Simulation summary

| Formula | System | Method | Remark | Shortest pseudocubic lattice parameter [Å] | Intermediate pseudocubic lattice parameter [Å] | Length of the longest pseudocubic cell edge [Å] |
|---|---|---|---|---|---|---|
| m-phase Hf0.5Zr0.5O2 (P21/c) with a titanium content of 6.25% of all cations | film constrained in plane to the (111) net of the polar phase, biaxially strained by +1%, own lowest-energy orientation, alloy modeled by one Hf15Zr15Ti2O64 SQS | PBEsol | not checked against measurements | 4.904 | 5.067 | 5.278 |
| tetragonal (P42/nmc) ZrO2 with La on 12.5% of the cation sites and compensating vacancies on 3.12% of the O sites, with the dopants clustered on neighbouring sites | stress-free, Zr28La4O62 cell | LDA | not checked against measurements | 5.099 | 5.110 | 5.149 |
| Sc-doped, O-deficient tetragonal Hf0.5Zr0.5O2 (P42/nmc) with Sc on 6.25% of cation sites and compensating vacancies on 1.56% of O sites | film constrained in plane to the (001) net of the polar phase, biaxially strained by -1%, own lowest-energy orientation, alloy modeled by one Hf15Zr15Sc2O63 SQS | LDA | not checked against measurements | 4.946 | 5.026 | 5.135 |
| m-phase HfO2 (P21/c) with a cerium content of 6.25% of all cations | film constrained in plane to the (001) net of the polar phase, biaxially strained by +1%, own lowest-energy orientation, alloy modeled by one Hf30Ce2O64 SQS | PBEsol | not checked against measurements | 5.096 | 5.243 | 5.300 |